Simulation summary

[PBEsol (partly with r2SCAN force constants) + T-matrix and Boltzmann transport] c-boron monophosphide, As(P) defect, neutral defects, 1 × 10²⁰ cm⁻³, 300 K, RTA (remark: the same calculation in r2SCAN missed its lab check): phonon frequency at 50% thermal conductivity accumulation = 3.4 THz, Λ_ph at 50% cumulative κ_ph = 660 nm
[HSE06 (partly with r2SCAN force constants) + T-matrix and Boltzmann transport] Ge (germanium), C(i) defect, 1 × 10²⁰ cm⁻³ defects in the +1 charge state, 1 unpaired electron each, at 300 K in the relaxation time approximation, excluding scattering by free carriers (remark: the same calculation in r2SCAN missed its lab check on dopants that give free carriers; leaves out scattering by the defect's spin or reorientation; rough, as its electronic state depends on the k-points): phonon frequency at 50% thermal conductivity accumulation = 0.98 THz, Λ_ph at 50% cumulative κ_ph = 900 nm
[HSE06 (partly with r2SCAN force constants) + T-matrix and Boltzmann transport] 4H-carborundum, Gd(Si) defect, 4H structure, k site of the Si sublattice, defect charge -1, 1e20 defects per cm³, BTE-RTA at 300 K, phonon-carrier scattering excluded (remark: the same calculation in r2SCAN missed its lab check on dopants that give free carriers; the defect's scattering is probably a little low; from a small supercell, whose images affect the defect strongly): phonon frequency at 50% thermal conductivity accumulation = 5.8 THz, Λ_ph at 50% cumulative κ_ph = 88 nm
[r2SCAN + T-matrix and Boltzmann transport] corundum-type gallium sesquioxide, Hf(Ga) defect, +1 charge state, 1 × 10²⁰ defects per cm³, at 300 K within the relaxation time approximation, excluding scattering by free carriers (remark: this method missed its lab check on dopants that give free carriers; the defect's scattering is probably a little low): phonon frequency at 50% thermal conductivity accumulation = 2.4 THz, Λ_ph at 50% cumulative κ_ph = 57 nm
[r2SCAN + T-matrix and Boltzmann transport] BN (boron nitride) (space group F-43m, #216), F(i) defect, -1 charge state, 1 × 10²⁰ defects per cm³, at 300 K within the relaxation time approximation, excluding scattering by free carriers (remark: this method missed its lab check on dopants that give free carriers; the defect's scattering is probably a little low): phonon frequency at 50% thermal conductivity accumulation = 5.6 THz, Λ_ph at 50% cumulative κ_ph = 520 nm
[PBEsol (partly with r2SCAN force constants) + T-matrix and Boltzmann transport] rutile tin(IV) oxide (space group P42/mnm, #136), vanadium at the tin position, +1 charge state, 1 × 10²⁰ defects per cm³, at 300 K within the relaxation time approximation, excluding scattering by free carriers (remark: the same calculation in r2SCAN missed its lab check on dopants that give free carriers; the defect's scattering is probably a little low; the change in the bonds probably reaches beyond the atoms calculated): phonon frequency at 50% thermal conductivity accumulation = 2.7 THz, Λ_ph at 50% cumulative κ_ph = 56 nm
[r2SCAN + T-matrix and Boltzmann transport] InN (indium mononitride), F(N) defect, +2 charge state, 1 × 10²⁰ defects per cm³, at 300 K within the relaxation time approximation, excluding scattering by free carriers (remark: this method missed its lab check on dopants that give free carriers; the defect's scattering is probably a little low): phonon frequency at 50% thermal conductivity accumulation = 1.5 THz, Λ_ph at 50% cumulative κ_ph = 480 nm
[r2SCAN + T-matrix and Boltzmann transport] GaAs (gallium monoarsenide), Li(i) defect, +1 charge state, 1 × 10²⁰ defects per cm³, at 300 K within the relaxation time approximation, excluding scattering by free carriers (remark: this method missed its lab check on dopants that give free carriers; the defect's scattering is probably a little low): phonon frequency at 50% thermal conductivity accumulation = 1.6 THz, Λ_ph at 50% cumulative κ_ph = 240 nm